r²SCAN predicts that ScHf2Zn9 (C2/m) has a formation enthalpy of -0.27 eV/atom.
HSE06 predicts that Y8PtP3Te4 (R-3m) (remark: doubtful: it includes the strain energy of another functional's geometry) has a formation enthalpy of -1.68 eV/atom.